formula, symmetry, system, theory, remark, result
CTa, Fm-3m, "vacancies created by randomly removing C atoms, 12.0 defects per 100 lattice sites, i.e. 24% of the C sublattice", PBEsol, -, density 14.8 g/cm³; volume change from the perfect crystal with as many sites (uncertain by 0.5 points or more) -2.5 %
wurtzite Al0.75Sc0.25N with In on 16.7% of the cation sites, -, "stress-free, one quasi-random Al28Sc12In8N48 cell", r2SCAN+rVV10, -, density 4.155 g/cm³; effective polar phonon frequency (perpendicular to c) 586 cm-1; effective polar phonon frequency (along c) 501 cm-1
ZrO2:Be (3.12 cat%) in the monoclinic P21/c phase with compensating V_O on 1.56% of sites, -, "zero pressure, one Zr31BeO63 SQS", r2SCAN+rVV10, -, density 5.696 g/cm³; effective polar phonon frequency 351 cm-1
polar orthorhombic (Pca21) Hf0.5Zr0.5O2 with Nd on 12.5% of the cation sites and compensating vacancies on 3.12% of the O sites, -, "stress-free, one quasi-random Hf14Zr14Nd4O62 cell", r2SCAN+rVV10, -, density 7.986 g/cm³; effective polar phonon frequency 283 cm-1
wurtzite ZnO with uncompensated vacancies on 4.17% of the O sites, -, "stress-free, Zn48O46 cell", r2SCAN+rVV10, -, density 5.845 g/cm³; effective polar phonon frequency (perpendicular to c) 394 cm-1; effective polar phonon frequency (along c) 379 cm-1
MoSi2, I4/mmm, "randomly distributed O interstitials, N_defects/N_sites = 12.2/100", PBEsol, "a cell changed shape, which a film might not allow; not fully relaxed", density 6.03 g/cm³; volume change from the perfect crystal with as many sites (uncertain by 0.5 points or more) 9.4 %
AlTi, P4/mmm, "antisite mixing between the sublattices, long-range atomic order 0.49, ordered limit 1, random limit 0", PBEsol, -, density 3.89 g/cm³; volume change from the perfect crystal with as many sites (uncertain by 0.5 points or more) 1.2 %
polar orthorhombic (space group No. 29) ZrO2 co-substituted with Ga (6.25% of cation sites) and Sc (6.25% of cation sites) plus compensating O-site vacancies (3.12% of O sites), -, "zero pressure, one Zr28Ga2Sc2O62 SQS", r2SCAN+rVV10, the polar phase is strongly distorted, density 5.797 g/cm³; effective polar phonon frequency 263 cm-1
monoclinic (P21/c) ZrO2 with Gd on 6.25% of the cation sites and compensating vacancies on 1.56% of the O sites, -, "clamped to the polar phase's (001) plane at -3% biaxial strain, in its own lowest orientation, one quasi-random Zr30Gd2O63 cell", r2SCAN+rVV10, the monoclinic phase is strongly distorted, density 6.147 g/cm³; effective polar phonon frequency 350 cm-1
"La/F co-substituted tetragonal ZrO2 of space group P42/nmc, with La on 3.12% of cation sites and F on 1.56% of anion sites", -, "zero pressure, one Zr31LaO63F SQS", r2SCAN+rVV10, -, density 6.094 g/cm³; effective polar phonon frequency 203 cm-1
Gd-doped polar orthorhombic HfO2 (Pca2₁) with Gd on 6.25% of cation sites and charge-compensating vacancies on 1.56% of O sites, -, "(111) film, ε_xx = ε_yy = +1%, single SQS cell (Hf30Gd2O63)", r2SCAN+rVV10, -, density 10.205 g/cm³; effective polar phonon frequency 291 cm-1
Pt(C5H7O2)2(cr), -, "P-1 phase, molecular solid, 1 formula unit in each primitive cell", rev-vdW-DF2, -, density 2.410 g/cm³; lowest optical phonon wavenumber at Γ 57 cm-1
tetragonal (P42/nmc) Hf0.5Zr0.5O2 co-doped with 3.12 at.% Al and 3.12 at.% Ta (cation basis), -, "zero pressure, one Hf15Zr15AlTaO64 SQS", r2SCAN+rVV10, -, density 8.245 g/cm³
wurtzite GaN with Fe on 25% of the cation sites, -, "stress-free, one quasi-random Ga36Fe12N48 cell", r2SCAN+rVV10, an electronic state is unsure, density 5.822 g/cm³
Si2Zr, Cmcm, "Zr randomly substituted for Si, 2.9 defects per 100 lattice sites, i.e. 4% of the Si sublattice", PBEsol, many defects may have changed form on relaxing, density 5.09 g/cm³; volume change from the perfect crystal with as many sites (uncertain by 0.5 points or more) 1.9 %
tetragonal (P42/nmc) ZrO2 co-doped with 6.25 at.% Gd and 6.25 at.% Ta (cation basis), -, "zero pressure, one Zr28Gd2Ta2O64 SQS", r2SCAN+rVV10, -, density 6.512 g/cm³; effective polar phonon frequency 212 cm-1
tetragonal (P42/nmc) ZrO2 co-doped with 3.12 at.% Zn and 3.12 at.% W (cation basis), -, "zero pressure, one Zr30ZnWO64 SQS", r2SCAN+rVV10, -, density 6.172 g/cm³; effective polar phonon frequency 205 cm-1
Pca2₁ HfO2 with 3.12% Ti on the cation sites, -, "zero pressure, one Hf31TiO64 SQS", r2SCAN+rVV10, -, density 10.400 g/cm³; effective polar phonon frequency 306 cm-1
monoclinic (P21/c) Hf0.5Zr0.5O2 with La on 6.25% and Ce on 3.12% of cation sites and compensating vacancies on 1.56% of O sites, -, "zero pressure, one Zr15Hf14La2CeO63 SQS", r2SCAN+rVV10, -, density 7.771 g/cm³; effective polar phonon frequency 326 cm-1
"solid Ti(C13H15)(C7H7) (C13H15 has SMILES CC(C)(C)[c-]1ccc2ccccc21, C7H7 has SMILES C1=CC=C[CH-]C=C1)", -, "molecular crystal, space group P21/c, 4 formula units per primitive cell, hypothetical packing copied from the Zr analogue", rev-vdW-DF2, -, density 1.354 g/cm³; lattice constant along the unique axis 11.077 Å
solid Ga(PMe3)Cl3, -, "molecular crystal, space group P21/m, 2 formula units per primitive cell, hypothetical packing copied from the Al analogue", rev-vdW-DF2, -, density 1.843 g/cm³; lattice constant along the unique axis 10.204 Å; lowest optical phonon wavenumber at Γ 36 cm-1
"solid Sn(C4H9)2(C4H6S2) (C4H9 has SMILES [CH2-]CCC, C4H6S2 has SMILES CC([S-])=C(C)[S-])", -, P-1 molecular crystal with 4 formula units in the primitive unit cell, rev-vdW-DF2, -, density 1.575 g/cm³
"amorphous SiO2 of ordinary density, built by bond switching", -, -, r2SCAN+rVV10, the glass is a bond-switching model, density 2.27 g/cm³
tetragonal P42/nmc Hf0.5Zr0.5O2 with Ce substituting 6.25% of the cations, -, "lattice-matched to the polar phase's (001) plane under -1% biaxial strain, own minimum-energy orientation, cation disorder from a single Hf15Zr15Ce2O64 SQS", r2SCAN+rVV10, -, density 8.307 g/cm³; effective polar phonon frequency 197 cm-1